First-principles data

Calculations on a surface O atom (bonded to 3 La, and to Ru of the adsorbate; 0.1 Å above the adsorbate-free surface's top heavy atom) beside intact adsorbed RuO4 on bare hexagonal La₂O₃(0001) surface (0.83 nm⁻² coverage) with r²SCAN ΔSCF on r²SCAN+rVV10 geometries (remark: its lab check passed, but had no case like this; the substrate's O line converged slowly) yield an O 1s CLS in the initial-state approximation, relative to the substrate peak of 0.57 eV.